Computed values

Mg2Ti3AlS8 in R-3m, rhombohedral, neutral Al antisite on the Ti site, 28 atoms/cell | r²SCAN | average nearest-neighbor outward relaxation at the defect site -0.061 Å | maximum change in position of a host atom 0.064 Å
(1 0 0) NbPd4 surface in I4/m, tetragonal, 9.4 Å thick film | vdW-DF3-opt2 | N(E) within ~0.2 eV of E_F 0.681 states/eV per atom
Cr6Rh5Pt in Immm, orthorhombic | LDA (remark: doubtful: the cells may be in different spin or electronic states, so their differences needn't come from the stated change) | net magnetic moment μ 0.0 μB/atom
ScIrAu2 in P4/mmm, tetragonal, Hf atom occupying a Sc lattice site, sublattice concentration 1/8 | r²SCAN | N(E) within ~0.4 eV of E_F 0.194 states/eV per atom